{"compound": "WCrN2", "space_group": "P3m1", "system": "on the lattice of WMoN2", "method": "DFT (PBE)", "magnetization M [μB per atom]": 0.5}
{"compound": "orthorhombic W6Ir5Pt", "space_group": "Pmm2", "system": "at 2.5 GPa", "method": "PW91", "atomic volume [Å³/atom]": 15}
{"compound": "C15 HfZn2", "space_group": "Fd-3m", "system": "+3% shear strain between [001] and [110]", "method": "revPBE", "electronic DOS in a window of about ±0.2 eV centered on the Fermi energy [states/eV per atom]": 1.102}
{"compound": "trigonal CaMg2Sb2", "space_group": "P-3m1", "system": "ε_biax = -1.2% in the (10-10) plane", "method": "DFT (PBE)", "total energy per atom referenced to zero strain [meV/atom]": 2.129, "average in-plane stress (σ_xx + σ_yy)/2 (tensile > 0) [GPa]": -0.982}